DFT results

transition-state theory on rev-vdW-DF2//r²SCAN+rVV10 (no better than guessing on published processes) gives the initial uptake of RuO4 after the inhibitor butyl(dimethylamino)dimethylsilane (100 Pa; a full layer wherever it stays) on clean Ru(0001) vs. amorphous SiO₂ with 4.1 OH/nm² (precursor partial pressure 10 Pa) (remark: this method missed its lab check on sticking probabilities; first steps on ideal surfaces, not a film's selectivity; one patch of a glass that a learned potential made; the slab has a lower form; this approach missed its lab check on selectivity; uptake on Ru(0001) may be too high; uptake on SiO2 may be too high) a log10 of the uptake rate ratio of Ru(0001) to SiO₂ at 150 °C of 8.6 and a log10 of the uptake rate ratio of Ru(0001) to SiO₂ at 250 °C of 8.5.